Calculated properties

Formula & Space group & System & Functional & Remark & Result \\
\hline
pristine (111) facet of Au & - & ordered monolayer of the phosphonic acid C12H27O3P (R-PO(OH)2 → RPO3* + H2, R = dodecyl), 3.92 molecules per nm², 2 per cell & BEEF-vdW on rev-vdW-DF2 geometries & this kind of calculation missed its lab check; such changes were mostly too negative; without the herringbone reconstruction & ΔWF upon coating 0.35 eV \\
single ruthenium atom on the (110) face of silver & - & - & transition-state theory on PBEsol with r2SCAN+rVV10's prefactor & the same calculation in r2SCAN+rVV10 missed its lab check on barriers; the adatom is metastable, as it's lower once it enters or rearranges the surface; the prefactor is assumed, and may be tenfold off & single-path rate of place exchange between adatom and surface atom at 25 °C 6.1e+06 s⁻¹; single-path rate of place exchange between adatom and surface atom at 100 °C 8.1e+07 s⁻¹; single-path rate of place exchange between adatom and surface atom at 250 °C 1.5e+09 s⁻¹; single-path rate of place exchange between adatom and surface atom at 400 °C 7.9e+09 s⁻¹ \\
WO* → W* + O* on W(110) & - & - & harmonic transition-state theory on rev-vdW-DF2 & this method missed its lab check on barriers & log₁₀ of the forward rate constant k_f (s⁻¹) at 200 °C 4.3; log₁₀ of the forward rate constant k_f (s⁻¹) at 300 °C 5.7; log₁₀ of the forward rate constant k_f (s⁻¹) at 400 °C 6.7; common logarithm of the rate constant of the back reaction in s⁻¹ per site, at 300 °C and unit coverages 0.8 \\
β-Si₃N₄(0001) surface terminated with 6.0 OH nm⁻² and 6.0 NH nm⁻² & - & tetrakis(tert-butoxo)hafnium adsorbed, 1.50 nm² cell & transition-state theory on ωB97M-V//r2SCAN+rVV10 & not checked against measurements; the slab has a lower form & Arrhenius desorption activation energy of the intact molecule at 250 °C 1.10 eV; 150 °C rate constant for desorption as the intact molecule, as log10(k/s⁻¹) 8.2; 250 °C rate constant for desorption as the intact molecule, as log10(k/s⁻¹) 10.7; 350 °C rate constant for desorption as the intact molecule, as log10(k/s⁻¹) 12.4 \\
H-terminated Si(111) (one H per surface Si atom) & - & ordered monolayer of the alkyne C20H38 (Si-H* + R-C≡CH → Si-CH=CHR*, R = octadecyl) & optB88-vdW on rev-vdW-DF2 geometries & not checked against measurements; a small difference, which magnifies errors & reaction energy per additional molecule as coverage goes from 3.13 to 3.91 nm⁻² (negative if favourable) -4.6 eV; reaction energy per additional molecule as coverage goes from 3.91 to 5.21 nm⁻² (negative if favourable) -1.1 eV \\
CH₃CH₂CH₂_ad → CH₃CHCH₂_ad + H_ad on TiSi₂(021) (C49 phase, Si termination, axes b > c > a) & - & - & harmonic transition-state theory on RPBE//rev-vdW-DF2 & - & log₁₀ of the forward rate constant k_f (s⁻¹) at 200 °C -4.5; log₁₀ of the forward rate constant k_f (s⁻¹) at 300 °C -1.5; log₁₀ of the forward rate constant k_f (s⁻¹) at 400 °C 0.6; common logarithm of the rate constant of the back reaction in s⁻¹ per site, at 300 °C and unit coverages 2.9 \\
clean (0001) facet of α-phase Al₂O₃ & - & ordered monolayer of the alcohol C8H18O (R-OH → RO* + H*, R = octyl, H* on a surface anion) & rev-vdW-DF2 & this kind of calculation missed its lab check; at one density or more, protons moved, so the layer isn't quite the equation's product; at one density or more, a surface atom has sunk, which raises the work function, and another form may be as low & packing density with the lowest energy per molecule among 2.56, 3.41 and 5.11 3.41 molecules/nm² \\
otherwise H-passivated Si(001)-2×1 surface & - & reaction SiHCl3(g) → SiHCl2* + Cl* (dissociative adsorption; SiHCl2 goes to the Ge atom and Cl to the Si atom) at the two atoms of one dimer (bare Si and bare Ge), 2.36 nm² cell & rev-vdW-DF2//r2SCAN+rVV10 & r2SCAN+rVV10 missed its lab check on barriers & energy barrier measured from the adsorbed state 0.27 eV; transition state energy with respect to the isolated reactants -0.12 eV; energy barrier of the reverse step 1.85 eV; E_a,overall (largest energy increase from any state to a later one) 0.27 eV \\
nitrogen interstitial at the coincident-site interface joining the tetragonal polymorph of MoSi₂(110) to the Ti-terminated TiN(111) face & - & one solute atom per 0.71 nm², matched at 4:9 surface cells, rotated by 0.1°, TiN strained by 0.9% and 0.6% & r2SCAN & not checked against measurements; an idealized interface, with no sites tried inside the TiN; the conductor would break within itself first & surface segregation energy of an interstitial solute from bulk MoSi₂ onto the TiN fracture surface (< 0 when bound) -5.81 eV \\
Rh5 cluster adsorbed on monolayer WS₂ & - & lowest form found, unreacted with the surface & PBEsol & the same calculation in r2SCAN+rVV10 missed its lab check & cluster binding energy per atom vs. separated adatoms on the surface (positive = bound) 0.87 eV; detachment energy of one atom to an isolated adatom 1.30 eV; formation energy per atom relative to the bulk metal 2.23 eV; binding energy per atom relative to free atoms (positive = bound) 4.44 eV; dissociation energy into adsorbed 3-atom and 2-atom clusters 1.74 eV \\
W(110)/m-HfO₂(010)/W(110) stack with 5.6 extra O atoms per nm² & - & W atom (bonded to 2 O at 2.13 to 2.17 Å and 8 W at 2.63 to 3.25 Å; in the electrode's outer plane) in a stack & LAK ΔSCF on r2SCAN geometries & atoms' shifts narrowly missed their lab check; one small model of the interface & W 4f7/2 binding energy relative to the Fermi level, calibrated to one measured line 31.64 eV; ΔBE (W 4f, vs. electrode-interior mean) 0.48 eV \\
gas-phase oxidative addition Ir(EtCp) + SiH2Cl2 → IrH(SiHCl2)(EtCp) & - & - & ωB97X-D3(BJ) & - & Hirshfeld charge of the iridium atom in the product -0.01 e \\
bare NiSi(010), in the setting Pnma, whose b is the shortest axis & - & Ni atom (bonded to 8 C) of intact adsorbed NiCp2, coverage 0.89 per nm² & r2SCAN+rVV10 & the thin slab distorts; the surface is metastable, as it has a lower form; partly dissociated, with a bond stretched by over 18% & min. Ni-C bond distance 1.90 Å; maximum Ni–C bond length 2.15 Å; perpendicular height above the outermost heavy atom of the adsorbate-free substrate 4.1 Å \\
wurtzite GaN with Si on 12.5% of the cation sites and compensating vacancies on 4.17% of the cation sites & - & stress-free, one quasi-random Ga40Si6N48 cell, single domain & r2SCAN+rVV10 & this method missed its lab check & piezoelectric coefficient d33 2.8 pm/V; piezoelectric coefficient d31 -1.4 pm/V; piezoelectric coefficient d15 -3.2 pm/V; effective piezoelectric coefficient d33,f of a clamped film along c 2.14 pm/V \\
diffusion of the Al self-interstitial along the coincidence interface of RhAl(110) with O-terminated α-quartz SiO2(0001) & - & matched at 10:6 surface cells, rotated by 0°, SiO2 strained by 0.9% and -1.1% & RPBE & the same calculation in r2SCAN missed its lab check; an idealized interface & segregation energy referenced to the identical defect in bulk RhAl (negative values favor segregation) -9.16 eV \\
amorphous InGaZnO₄ (quenching rate = 3 K/ps) with one O atom replaced by F & - & at an O site originally bonded to Ga at 1.89 Å, Ga at 1.89 Å, Ga at 1.92 Å, Fermi level at the conduction band minimum, against ½F2 and ½O2 & HSE06 & a learned potential made the glass; not checked against measurements; one site in one model; includes a lasting rearrangement of the glass & energy of formation for charge state +1 -1.04 eV; energy of formation for charge state -1 0.26 eV \\
an adlayer of SiH on Rh(111) & - & 1.01 nm² cell & optB88-vdW//rev-vdW-DF2 & the surface itself rearranges & ΔE_f per adsorbate at 11.9 nm^-2 vs. SiH₄(g) and H₂(g), mean -1.35 eV \\
the gas-phase dissociative electron attachment e⁻ + MoO2Me → MoO2 + CH3⁻ & - & - & r2SCAN-D4//ωB97X-D3(BJ) & not checked against measurements & E_th (thermochemical, 0 K) 3.03 eV \\
CHCHCHCHCCH adsorbed on the N/Ti termination of TiN(100) & - & - & rev-vdW-DF2 & - & Bader net charge Q_ads -1.22 e; change in work function due to adsorption of one adsorbate per 1.07 nm² 0.57 eV; highest harmonic vibrational frequency of the adsorbate 3114 cm^-1 \\
elementary step SiBrI₂* + * → SiI₂* + Br* on Mo₃Si(110) with Si termination & - & - & harmonic transition-state theory on r2SCAN+rVV10//rev-vdW-DF2 & the same calculation in rev-vdW-DF2 missed its lab check on barriers & log₁₀ of the forward rate constant k_f (s⁻¹) at 200 °C 7.9; log₁₀ of the forward rate constant k_f (s⁻¹) at 300 °C 8.7; log₁₀ of the forward rate constant k_f (s⁻¹) at 400 °C 9.3; common logarithm of the rate constant of the back reaction in s⁻¹ per site, at 300 °C and unit coverages 9.6 \\
Ge(110) surface with all other sites capped by H & - & band of the Ge-H stretch of GeH bonded to three Ge (2 modes per cell) at the reacting site after the step PH3(g) → PH2* + H* (at two bonded surface atoms (bare Ge and bare Ge)), 1.4 nm² cell & rev-vdW-DF2 & the product may have lower forms & average interatomic distance in the bonds that stretch 1.559 Å \\
bond-breaking step that turns adsorbed Al(C₂H₅)Cl₂ into adsorbed Al(C₂H₅)Cl plus chlorine adatom on Al/Rh-terminated RhAl(110) & - & - & rev-vdW-DF2 & this method missed its lab check & intrinsic activation energy of the surface step, from the adsorbed reactant 0.10 eV; E_TS relative to the gas-phase reactant -1.84 eV \\
amorphous HfO₂ with 6.7 OH/nm² after adsorption of 3.3 HF/nm² & - & 1.20 nm² cell & r2SCAN+rVV10 & a rebuilt layer, which a real surface needn't reach; one patch of a glass that a learned potential made & modification-induced vacuum level shift, measured against the potential deep inside the slab 0.48 eV \\
the reaction CH3C(O)CHO* → CH3C(O)CO* + H* on Cu(111) & - & - & r2SCAN+rVV10//rev-vdW-DF2 & not checked against measurements & reaction energy relative to isolated adsorbed species, without coadsorbate interactions 0.57 eV \\
gaseous Zr(OEt)⁻ & - & triplet, anion of: ethoxozirconium & B2GP-PLYP-D3(BJ)//ωB97X-D3(BJ) & the singlet is spin-contaminated, so the true gap is probably about twice this; spin-contaminated & singlet–triplet splitting ΔE_ST (singlet minus triplet, no ZPE) 0.22 eV \\
Cu₂O(100) at a bridging OH coverage of 5.6 nm⁻² (a proxy for the native oxide on Cu) versus amorphous SiO₂ at a surface OH coverage of 4.1 nm⁻² & - & initial uptake of (2,4-dimethylpentadienyl)(ethylcyclopentadienyl)ruthenium with no inhibitor, precursor at 10 Pa & transition-state theory on rev-vdW-DF2//r2SCAN+rVV10 (no better than guessing on published processes) & this method missed its lab check on sticking probabilities; first steps on ideal surfaces, not a film's selectivity; one patch of a glass that a learned potential made; the limits are for a further step that takes 1 s or no time; the slab has a lower form; this approach missed its lab check on selectivity; uptake on SiO2 is rough; uptake on oxidised Cu may be too low & lower limit of the base-10 logarithm of the rate of uptake on oxidised Cu relative to that on SiO₂ at 150 °C -10.4; upper limit of lg(R_Cu,ox/R_SiO₂) at T = 150 °C -1.0 \\
the gas-phase reaction AlH2(acac) → AlH(CH3C(O)CHC(CH2)O) + H2 & - & acac: acetylacetonate & rev-vdW-DF2//PBE0-D3(BJ) & the same calculation in ωB97M-V missed its lab check & reaction enthalpy at 298 K 106.3 kJ/mol \\
bare, unpassivated (101̄0) AlN & - & surface Al atom (bonded to 3 N, and to O of the adsorbate; level with the adsorbate-free surface's top heavy atom) beside intact adsorbed CO2, coverage 1.08 per nm² & HSE06 ΔSCF on r2SCAN+rVV10 geometries & its lab check passed, but had no case like this & ΔE_B(Al 2p3/2) relative to the substrate line 1.68 eV \\
cubic AgAuCd₂ & Fm3̄m, No. 225 & r2SCAN structure & r2SCAN + Boltzmann transport with a constant mean free path & this method missed its lab check; the lattice has imaginary phonons at 295 K in one or more functionals & ordinary Hall effect (OHE) coefficient at 295 K (weak field, negative for electrons) 0.550 ×10⁻¹⁰ m³/C \\
Gd-doped monoclinic Hf₀.₅Zr₀.₅O₂ (P21/c) with Gd on 12.5% of cation sites and charge-compensating vacancies on 3.12% of O sites & - & clamped to the polar phase's (001) plane at 0% biaxial strain, in its own lowest orientation, one quasi-random Hf14Zr14Gd4O62 cell & r2SCAN+rVV10 & not checked against measurements; 4f levels left out & calculated electronic band gap (counting any defect levels) 4.1 eV \\
O at the Cu(111)/TiN(111) coincidence interface with Ti-terminated TiN & - & one solute atom per 0.66 nm², matched at 4:3 surface cells, rotated by 30°, TiN strained by -2.4% and -2.4% & RPBE & the same calculation in r2SCAN missed its lab check; an idealized interface, with no sites tried inside the TiN; the conductor would break within itself first & Rice-Wang change in work of separation per solute atom, solute on the Cu fracture surface (negative if embrittling) 1.04 eV \\
amorphous Ga-Zn-O with Ga:Zn = 5:1 & - & O atom (neighbours Ga at 1.87 Å (which has 4 O), Ga at 1.94 Å (4 O), Zn at 2.06 Å (4 O), Ga at 2.26 Å (5 O); 2.4 Å from the defect) at an O vacancy (charge +1; the missing O was bonded to 3 Ga; nearest metals Ga at 1.9 Å, Ga at 2.1 Å, Ga at 2.4 Å, Ga at 2.4 Å and Ga at 3.2 Å) & HSE06 on r2SCAN geometries & not checked against measurements; a learned potential made the glass; this form is never the stable one in HSE06 & ¹⁷O Fermi contact term -50.9 MHz; ¹⁷O hyperfine principal value (smallest in magnitude) -35.9 MHz; oxygen-17 principal hyperfine parameter A of intermediate magnitude -35.9 MHz; principal value of A(¹⁷O) with the largest magnitude -81.0 MHz \\